DFT results

[HSE06] 4H-SiC (P63mc), vacancy of Si, 4H polytype, charge -3, spin 1/2, on the quasi-cubic site of Si, about Cs symmetry, nucleus: C with 3 Si at 1.78 to 1.79 Å, 3.39 Å from the atom with the most spin, mean of 2 alike: A_iso(¹³C) = 12.2 MHz, ¹³C anisotropic hyperfine parameter b (A∥ = a + 2b) = 6.07 MHz, site spin magnetisation (Voronoi-cell integration) = 0.062 electrons, atomic s spin population ρs (PAW sphere) = 0.003 electrons, p-orbital spin population in the atom's PAW sphere = 0.033 electrons